PBE0-D3(BJ) on r²SCAN+rVV10 geometries predicts that the reaction Si-O + HF → Si-F + H-O of one molecule with one Si-O bond in amorphous SiO$_2$ (OH/Si = 1/6, modeled as Si$_{36}$O$_{75}$H$_6$) (lowest of all such bonds tested) (remark: barely checked against measurements; the glass is a bond-switching model; probably about 0.2 eV too low, to judge by coupled cluster on molecules; the attacked bond doesn't fully break) has a transition-state energy (relative to the free gas and the empty glass) of 0.60 eV. ωB97M-V//r²SCAN+rVV10 gives the reaction O-H* + Hf(NMe2)4 → O-Hf(NMe2)3* + HNMe2 (Hf(NMe2)4 = tetrakis(dimethylamido)hafnium) at a full inhibitor layer of trimethoxy(phenyl)silane (bound by SiPh(OMe)3 + H* → SiC8H11O2* + CH4O; 2.1 per nm²) on amorphous SiO$_2$ surface with an OH density of 4.1 nm⁻² (slab cell with a surface area of 1.45 nm²) (remark: not checked against measurements; one patch of a glass that a learned potential made; the slab has a lower form; the top may be a constrained point on the way into the layer) a transition-state energy (relative to the separated reactants) of -0.47 eV and an activation barrier (from the adsorbed state) of 0.47 eV. rev-vdW-DF2//r²SCAN+rVV10 gives the reaction SiPh(OMe)3 → C9H13O3Si* + H* (by C-H scission, with the H going to the surface's N; SiPh(OMe)3 = trimethoxy(phenyl)silane) on bare TiN(100) slab (slab cell with a surface area of 1.16 nm²) (remark: r2SCAN+rVV10 missed its lab check on barriers) a transition-state energy (relative to the separated reactants) of -0.68 eV. optB88-vdW//r²SCAN+rVV10 gives the reaction Mo(C6H6)* + H2 → Mo(H2)* + C6H6 (with the co-reactant's H-H bond parted) on amorphous Si3N4 with 4.3 NH2 and 4.3 NH per nm², carrying the product of Mo(C6H6)2 → Mo(C6H6)* + C6H6 (slab cell with a surface area of 1.16 nm²) (remark: not checked against measurements; a higher saddle may lie on the way; a lower path may exist; a structure isn't fully relaxed; its edge-sharing tetrahedra may be unusually reactive; its electronic state is in doubt; one patch of a glass that a learned potential made; the precursor's own reaction is doubtful; the products lie above the transition state; the saddle may be that of another motion; the slab has a lower form) a transition-state energy (relative to the separated reactants) of 1.85 eV. rev-vdW-DF2//r²SCAN+rVV10 predicts that the reaction Hf(MeCp)2Me(OMe) → Hf(MeCp)2(OMe)* + Me* (Hf(MeCp)2Me(OMe) = methoxo(methyl)bis(methylcyclopentadienyl)hafnium) at a full inhibitor layer of (dimethylamino)trimethylsilane (bound by SiMe3(NMe2) → SiC5H14N* + ½ H2; 1.9 per nm²) on bare Ru(0001) (1.57 nm² cell) (remark: not checked against measurements; from a constrained structure, not a true saddle; the inhibitors move aside, over an unknown barrier; the top may be a constrained point on the way into the layer) has a transition-state energy (relative to the separated reactants) of 0.66 eV, an activation barrier (from the adsorbed state) of 1.23 eV and a shift of the transition-state energy by the inhibitor (inhibited less uninhibited surface, each at its best site) of 1.86 eV. rev-vdW-DF2//r²SCAN+rVV10 gives the reaction AlEt3 → AlEt2* + Et* (AlEt3 = triethylaluminium) at a full inhibitor layer of (dimethylamino)trimethylsilane (bound by SiMe3(NMe2) → SiC5H14N* + ½ H2; 2.0 per nm²), less one molecule per cell, on clean Mo(110) surface (slab cell with a surface area of 1.54 nm²) (remark: not checked against measurements) a transition-state energy (relative to the separated reactants) of -1.99 eV, an activation barrier (from the adsorbed state) of 0.27 eV, a shift of the transition-state energy by the inhibitor (inhibited less uninhibited surface, each at its best site) of 0.17 eV and a reaction energy (from the separated reactants to the adsorbed products) of -2.63 eV. rev-vdW-DF2//r²SCAN+rVV10 gives the reaction N-H* + MoO2(acac)2 → N-MoO2(acac)* + Hacac (MoO2(acac)2 = bis(acetylacetonato)dioxomolybdenum) on AlN(0001), with NH2 on three in four of the top Al atoms and NH3 on the rest (1.00 nm² cell) (remark: r2SCAN+rVV10 missed its lab check on barriers; a higher saddle may lie on the way; an unconfirmed saddle; the polar slab has an unscreened field) a transition-state energy (relative to the separated reactants) of 1.04 eV. HSE06-D3(BJ)//r²SCAN+rVV10 predicts that the reaction [C6H6N]* + W(CO)6 → [C6H6N]W(CO)5* + CO at a full inhibitor layer of aniline (bound by aniline + OH* → C6H6N* + H2O; 4.5 per nm²) on amorphous Al$_2$O$_3$ surface with an OH density of 7.2 nm⁻² (slab cell with a surface area of 1.11 nm²) (remark: not checked against measurements; a structure isn't fully relaxed; from a constrained structure, not a true saddle; one patch of a glass that a learned potential made; the slab has a lower form) has a transition-state energy (relative to the separated reactants) of 4.68 eV and an activation barrier (from the adsorbed state) of 5.11 eV. HSE06-D3(BJ)//r²SCAN+rVV10 gives the reaction Ru(EtCp)2 → C14H17Ru* + H* (by C-H scission, and then H2O leaves to the gas; Ru(EtCp)2 = bis(ethylcyclopentadienyl)ruthenium) at a full inhibitor layer of acetic acid (bound by AcOH + OH* → C2H3O2* + H2O; 5.6 per nm²), less one molecule per cell, on Cu$_2$O(100) surface bearing 5.6 bridging OH groups per nm², representing the native oxide of copper (slab cell with a surface area of 1.43 nm²) (remark: not checked against measurements) a transition-state energy (relative to the separated reactants) of 1.40 eV, an activation barrier (from the adsorbed state) of 2.19 eV, a shift of the transition-state energy by the inhibitor (inhibited less uninhibited surface, each at its best site) of 0.95 eV, a reaction energy (from the separated reactants to the adsorbed products) of 0.55 eV and a reaction energy (from the separated reactants to the separated products) of 1.49 eV. PBE0-D3(BJ) on r²SCAN+rVV10 geometries gives the reaction La-O + NH3 → La-NH2 + H-O of one molecule with one La-O bond in amorphous-phase LaAlO$_3$ (one representative site: d(La–O) = 2.45 Å, attacked La neighbors 6 O, leaving O neighbors 1 Al + 3 La, ∠La–O–X = 99°, 112°, 121° from this bond) (remark: barely checked against measurements; a learned potential made the glass; other bonds change too; probably about 0.2 eV too low, to judge by coupled cluster on molecules; the search is unsure in glasses with a metal; the attacked bond doesn't fully break; a higher saddle may lie on the way) a transition-state energy (relative to the free gas and the empty glass) of 1.83 eV and an activation barrier (from the molecule's lowest state beside the bond) of 0.15 eV. optB88-vdW//r²SCAN+rVV10 gives the reaction O-H* + HfCp2Me2 → O-Hf(C5H5)Me2* + CpH (HfCp2Me2 = bis(cyclopentadienyl)dimethylhafnium) at a full inhibitor layer of bis(dimethylamino)dimethylsilane (bound by SiMe2(NMe2)2 + H* → SiC4H12N* + C2H7N; 1.7 per nm²) on amorphous HfO$_2$ surface with an OH density of 6.7 nm⁻² (slab cell with a surface area of 1.19 nm²) (remark: not checked against measurements; from a constrained structure, not a true saddle; includes a rearrangement of the surface; one patch of a glass that a learned potential made; the true top may be higher) a transition-state energy (relative to the separated reactants) of 1.73 eV, an activation barrier (from the adsorbed state) of 2.55 eV and a shift of the transition-state energy by the inhibitor (inhibited less uninhibited surface, each at its best site) of 1.83 eV. optB88-vdW//r²SCAN+rVV10 predicts that the reaction [C5H14NSi]* + Hf(NMe2)4 → NMe2* + [C5H14NSi]Hf(NMe2)3* (Hf(NMe2)4 = tetrakis(dimethylamido)hafnium) at a full inhibitor layer of (dimethylamino)trimethylsilane (bound by SiMe3(NMe2) → SiC5H14N* + ½ H2; 2.0 per nm²), less one molecule per cell, on clean Co(0001) surface (slab cell with a surface area of 1.47 nm²) (remark: not checked against measurements; a structure isn't fully relaxed; from a constrained structure, not a true saddle) has a transition-state energy (relative to the separated reactants) of 0.63 eV and an activation barrier (from the adsorbed state) of 2.00 eV. HSE06-D3(BJ)//r²SCAN+rVV10 predicts that the reaction O-H* + Ru(EtCp)2 → O-Ru(EtCp)* + EtCpH (Ru(EtCp)2 = bis(ethylcyclopentadienyl)ruthenium) at a full inhibitor layer of (dimethylamino)trimethylsilane (bound by SiMe3(NMe2) + H* → SiC3H9* + C2H7N; 3.4 per nm²) on amorphous InGaZnO$_4$ surface with an OH density of 6.9 nm⁻² (slab cell with a surface area of 1.16 nm²) (remark: not checked against measurements; from a constrained structure, not a true saddle; one patch of a glass that a learned potential made; the slab has a lower form) has a transition-state energy (relative to the separated reactants) of 4.65 eV and a shift of the transition-state energy by the inhibitor (inhibited less uninhibited surface, each at its best site) of 3.93 eV. r²SCAN+rVV10 gives the reaction O-H* + MoCl5 → O-MoCl4* + HCl at a full inhibitor layer of acetic acid (bound by AcOH + OH* → C2H3O2* + H2O; 4.1 per nm²), less one molecule per cell, on amorphous TiO$_2$ surface with an OH density of 4.1 nm⁻² (slab cell with a surface area of 1.46 nm²) (remark: not checked against measurements; from a constrained structure, not a true saddle; one patch of a glass that a learned potential made) a transition-state energy (relative to the separated reactants) of -1.03 eV, an activation barrier (from the adsorbed state) of 0.19 eV and a shift of the transition-state energy by the inhibitor (inhibited less uninhibited surface, each at its best site) of -0.05 eV. PBE0-D3(BJ) on r²SCAN+rVV10 geometries gives the reaction Si-O + H2O → Si-OH + H-O of one molecule with one Si-O bond in amorphous SiOCN with 11 at.% H (Si$_{40}$O$_{40}$N$_{18}$C$_{10}$H$_{14}$ model) (attack at the Si of one SiO2N2 unit, 1.65 Å bond picked for low saddle-point energy, leaving O shared by 2 Si with a bridging angle of 134°) (remark: barely checked against measurements; the glass is a bond-switching model; probably about 0.2 eV too low, to judge by coupled cluster on molecules) a transition-state energy (relative to the free gas and the empty glass) of 0.32 eV and an activation barrier (from the molecule's lowest state beside the bond) of 0.92 eV. HSE06-D3(BJ)//r²SCAN+rVV10 gives the reaction O-H* + MoCl5 → O-MoCl4* + HCl at a full inhibitor layer of butylphosphonic acid (bound by BuPO3H2 + OH* → PC4H10O3* + H2O; 1.4 per nm²), less one molecule per cell, on a-WO$_3$ with 4.1 OH/nm² (W native oxide model) (slab cell with a surface area of 1.46 nm²) (remark: not checked against measurements; one patch of a glass that a learned potential made) a transition-state energy (relative to the separated reactants) of -0.46 eV, an activation barrier (from the adsorbed state) of 0.86 eV, a shift of the transition-state energy by the inhibitor (inhibited less uninhibited surface, each at its best site) of -0.21 eV, a reaction energy (from the separated reactants to the adsorbed products) of -1.27 eV and a reaction energy (from the separated reactants to the separated products) of -0.89 eV. r²SCAN+rVV10 gives the reaction HfCp(NMe2)3 → Hf(C5H5)(NMe2)2* + NMe2* (HfCp(NMe2)3 = (cyclopentadienyl)tris(dimethylamido)hafnium) on clean W(110) surface (slab cell with a surface area of 1.13 nm²) (remark: this method missed its lab check on barriers; crowded by its periodic images) a transition-state energy (relative to the separated reactants) of -2.97 eV. optB88-vdW//r²SCAN+rVV10 predicts that the reaction MoOCl4 → MoOCl3* + Cl* on disordered RuO2 layer on Ru(0001), with 3.8 OH per nm² (a model of ruthenium's native oxide) (1.57 nm² cell) (remark: r2SCAN+rVV10 missed its lab check on barriers; a lower path may exist; a structure isn't fully relaxed; its electronic state is in doubt; one patch of a glass that a learned potential made) has a transition-state energy (relative to the separated reactants) of -1.19 eV. r²SCAN+rVV10 gives the reaction [C3H6Cl2Si]H* + RuO4 → [C3H6Cl2Si]ORuO2(OH)* at a full inhibitor layer of trichloro(propyl)silane (bound by Si(nPr)Cl3 → SiC3H7Cl2* + Cl*; 2.0 per nm²) on clean Cu(111) surface (slab cell with a surface area of 1.48 nm²) (remark: not checked against measurements; an unconfirmed saddle) a transition-state energy (relative to the separated reactants) of 0.49 eV and an activation barrier (from the adsorbed state) of 1.18 eV. r²SCAN+rVV10 gives the reaction Si-C + HF → Si-F + H-C of one molecule with one Si-C bond in Si$_{32}$C$_{16}$O$_{48}$H$_{32}$ model of organosilicate glass (SiCOH) in which one bridge in four is CH$_2$ (at a typical Si–C linkage of 1.86 Å, target Si bonded to 2 O and 2 C, leaving C to 2 H and 2 Si, with Si–C–X angles of 107°, 110° and 115°) (remark: barely checked against measurements; the glass is a bond-switching model; probably about 0.2 eV too low, to judge by coupled cluster on molecules) a transition-state energy (relative to the free gas and the empty glass) of 1.50 eV and an activation barrier (from the molecule's lowest state beside the bond) of 2.03 eV. PBE0-D3(BJ) on r²SCAN+rVV10 geometries predicts that the reaction Si-O + HF → Si-F + H-O of one molecule with one Si-O bond in amorphous Hf2Si2O5N2 (at one 1.64 Å bond picked for a low transition state and for a low product, with the attacked Si bonded to 3 O and 1 N, and the leaving O to 1 Si and 2 Hf at angles of 90° and 138° to the bond) (remark: barely checked against measurements; a learned potential made the glass; other bonds change too; probably about 0.2 eV too low, to judge by coupled cluster on molecules; the search is unsure in glasses with a metal; the attacked bond doesn't fully break) has a transition-state energy (relative to the free gas and the empty glass) of -0.31 eV and an activation barrier (from the molecule's lowest state beside the bond) of 0.17 eV. HSE06-D3(BJ)//r²SCAN+rVV10 predicts that the reaction AsH3(g) → AsH2* + H* (dissociative adsorption; AsH2 goes to the Ga atom and H to the Si atom) at the two atoms of one dimer (bare Si and bare Ga) on 2×1-reconstructed clean Si(001) (lateral cell area of 2.36 nm²) (remark: r2SCAN+rVV10 missed its lab check on barriers; a lower path may exist) has a transition-state energy (relative to the separated reactants) of -0.03 eV and a reverse barrier of 1.78 eV. PBE0-D3(BJ) on r²SCAN+rVV10 geometries gives the reaction Si-N + HF → Si-F + H-N of one molecule with one Si-N bond in amorphous SiBCN with 8 at.% H (Si$_{28}$B$_{24}$N$_{54}$C$_8$H$_{10}$ model) (cleavage of one 1.8 Å bond selected for a low-lying TS, attacked Si coordinated to 3 N and 1 C, departing N to 3 Si at 100° and 107° relative to the cleaved bond) (remark: barely checked against measurements; the glass is a bond-switching model; this glass's gap and easiest reactions may be those of defects; probably about 0.2 eV too low, to judge by coupled cluster on molecules; the attacked bond doesn't fully break) a transition-state energy (relative to the free gas and the empty glass) of -0.23 eV and an activation barrier (from the molecule's lowest state beside the bond) of 0.60 eV. optB88-vdW//r²SCAN+rVV10 predicts that the reaction O-H* + HfI4 → O-HfI3* + HI on amorphous MoO3 with 4.1 OH per nm² (a model of molybdenum's native oxide) (1.46 nm² cell) (remark: r2SCAN+rVV10 missed its lab check on barriers; one patch of a glass that a learned potential made) has a transition-state energy (relative to the separated reactants) of -0.82 eV. r²SCAN+rVV10 predicts that the reaction Si-O + NH3 → Si-NH2 + H-O of one molecule with one Si-O bond in amorphous carbon-doped silicon oxide (SiCOH) with a methyl/Si molar ratio of two thirds (represented by Si$_{27}$C$_{18}$O$_{45}$H$_{54}$) (one 1.63 Å bond chosen for a low-energy final state, first coordination shell 3 O + 1 C around the attacked Si and 2 Si around the leaving O, whose bond angle is 138°) (remark: barely checked against measurements; the glass is a bond-switching model; probably about 0.2 eV too low, to judge by coupled cluster on molecules) has a transition-state energy (relative to the free gas and the empty glass) of 0.99 eV and an activation barrier (from the molecule's lowest state beside the bond) of 0.67 eV. r²SCAN on r²SCAN+rVV10 geometries predicts that the reaction Al-O + H2O → Al-OH + H-O of one molecule with one Al-O bond in amorphous-phase MgAl$_2$O$_4$ (for one 1.91 Å bond taken as typical, with O (coordinated to 3 Al and 1 Mg, at 91°, 95° and 166° to the bond) displaced from the attacked Al (6-fold coordinated by O)) (remark: barely checked against measurements; a learned potential made the glass; other bonds change too; probably about 0.2 eV too low, to judge by coupled cluster on molecules; the search is unsure in glasses with a metal) has a transition-state energy (relative to the free gas and the empty glass) of 2.31 eV. r²SCAN on r²SCAN+rVV10 geometries gives the reaction Si-H + CH3OH → Si-OCH3 + H2 of one molecule with one Si-H bond in SiN:H (amorphous, H content 20 at.%, model Si$_{44}$N$_{62}$H$_{26}$) (attack at Si bearing 1 H and 3 N, leaving H attached to 1 Si, one 1.48 Å bond chosen as representative) (remark: barely checked against measurements; the glass is a bond-switching model; probably about 0.2 eV too low, to judge by coupled cluster on molecules) a transition-state energy (relative to the free gas and the empty glass) of 2.49 eV and an activation barrier (from the molecule's lowest state beside the bond) of 2.04 eV. PBE0-D3(BJ) on r²SCAN+rVV10 geometries predicts that the reaction Si-O + HF → Si-F + H-O of one molecule with one Si-O bond in Si$_{32}$P$_4$O$_{74}$ supercell representing PSG with Si/P = 8 (at a typical Si–O–Si linkage of 156°, breaking bond 1.6 Å, target Si bonded to 4 O, leaving O to 2 Si) (remark: barely checked against measurements; the glass is a bond-switching model; probably about 0.2 eV too low, to judge by coupled cluster on molecules) has a transition-state energy (relative to the free gas and the empty glass) of 1.35 eV and an activation barrier (from the molecule's lowest state beside the bond) of 1.78 eV.